DFT results

With vdW-DF3-opt2, we obtain for In8AlGaP6Sb4 (C2) (remark: doubtful: it includes the strain energy of another functional's geometry) an excess enthalpy over a mechanical mixture of Imm2 In4GaP3Sb2 and Imm2 In4AlP3Sb2 of 0.509 meV/atom.